Simulation summary

Crystal, Space group, Case, Theory, Remark, Result
Be2Sn2P3As, "C2, no. 5", +2.4% biaxial strain in the (001) plane, GGA-PBEsol, -, lowest zone-centre optic mode frequency (negative when imaginary) 92.47 cm^-1
Zn2MgAl2, "I4/mmm, no. 139", -, GGA-PBEsol, -, B_0 71 GPa
Sc4TiO4, "I4/m, no. 87", -, OFR2, -, theoretical E_g 0.0 eV
SnPbGe3Si3, "Pm, no. 6", -, GAM, -, lowest zone-centre optic mode frequency (negative when imaginary) 49.29 cm^-1
WMoVCrC2, "P4mm, no. 99", on the lattice of NbMoVCrC2, r²SCAN, without LO-TO splitting, highest Γ-point phonon frequency 682 cm^-1
Zr4AlAsN2, "P-6m2, no. 187", -, MS-B86bl, -, volume per atom 16 Å^3/atom
MgZr2O5, "Cmcm, no. 63", -, r²SCAN, doubtful, direction-averaged hole mass m_h (harmonic mean) 1.206 m_e
YFClI, "R3m, no. 160", -, rVV10, -, lowest zone-centre optic mode frequency (negative when imaginary) 84.80 cm^-1